Calculated properties

We ran MEAM (force field) on the (10-10) face of aluminum nitride (AlN) (5.4 Å thick) and found that its surface energy is 1.60 J/m2.
When the (100) face of monoclinic ReGe2 in No. 12 (12.0 Å thick) is calculated with r2SCAN, the surface energy is 1.70 J/m2.
When the (10-10) face of wurtzite magnesium telluride (16.0 Å thick) is calculated with PBE, the surface energy is 0.29 J/m2.
When the (10-10) face of rhombohedral Cs3RbBr2I2 in No. 166 (6.0 Å thick) is calculated with PET-MAD-S 1.6 (machine-learned potential), the surface energy is 0.20 J/m2.